Computed values

## MgV2S6 in C2/m, -3% biaxial strain in the (001) plane
DFT (PBEsol) results
remark: doubtful
mean high-frequency relative permittivity: 11.74
directionally averaged long-wavelength refractive index: 3.426

## rhombohedral ordered CoPSe0.25S0.75 in R3, biaxially strained by +2.4% in the (10-10) plane
DFT (PBEsol) results
remark: doubtful
mean high-frequency relative permittivity: 22.08
directionally averaged long-wavelength refractive index: 4.699

## rhombohedral BiCsF6KRb in R3
r2SCAN+D3(BJ)-ATM results
mean high-frequency relative permittivity: 2.242
directionally averaged long-wavelength refractive index: 1.497
birefringence n∥ − n⊥ relative to the optic axis: -0.015

## triclinic AlO2PS2 in P1
EV93 results
mean high-frequency relative permittivity: 3.220
directionally averaged long-wavelength refractive index: 1.794

## SrMg4SO4 in C2/m
DFT (PBEsol) results
mean high-frequency relative permittivity: 4.008
directionally averaged long-wavelength refractive index: 2.002

## Li2GaRhO4 in P2/m, on the lattice of Li2InRhO4
DFT (PBEsol) results
mean high-frequency relative permittivity: 5.365
directionally averaged long-wavelength refractive index: 2.316

## monoclinic Ca2S2SeSn in C2
DFT (PBEsol) results
mean high-frequency relative permittivity: 9.724
directionally averaged long-wavelength refractive index: 3.118

## monoclinic ordered Cs1.5Rb0.5AuAs in Pm
r2SCAN meta-GGA results
remark: doubtful
mean high-frequency relative permittivity: 6.263
directionally averaged long-wavelength refractive index: 2.503

## cubic ordered Zn2Si0.5Ge0.5O4 in F-43m
PBEsol+U results
mean high-frequency relative permittivity: 3.993
directionally averaged long-wavelength refractive index: 1.998
birefringence n∥ − n⊥ relative to the optic axis: 0.000

## monoclinic LuN2O3Sc3 in Cm
r2SCAN meta-GGA results
mean high-frequency relative permittivity: 5.393
directionally averaged long-wavelength refractive index: 2.322

## trigonal HfO6Pd2 in P-31m
AK13 results
mean high-frequency relative permittivity: 8.386
directionally averaged long-wavelength refractive index: 2.896

## Na2CdGeTe2Se2 in C2
DFT (PBEsol) results
remark: doubtful
mean high-frequency relative permittivity: 8.732
directionally averaged long-wavelength refractive index: 2.955

## cubic K2O3Pb2 in I2_13
DFT (PBEsol) results
mean high-frequency relative permittivity: 5.280
directionally averaged long-wavelength refractive index: 2.298
birefringence n∥ − n⊥ relative to the optic axis: 0.000

## rhombohedral AlO3Sc in R3c
r2SCAN+D3(BJ) results
mean high-frequency relative permittivity: 3.912
directionally averaged long-wavelength refractive index: 1.978
birefringence n∥ − n⊥ relative to the optic axis: -0.061

## SrSnV2O8 in P-3m1, -3% biaxial strain in the (11-20) plane
r2SCAN+D3(BJ)-ATM results
mean high-frequency relative permittivity: 3.490
directionally averaged long-wavelength refractive index: 1.868

## tetragonal ordered Cs0.5Rb0.5CdP in P4mm
DFT (PBEsol) results
remark: doubtful
mean high-frequency relative permittivity: 8.971
directionally averaged long-wavelength refractive index: 2.995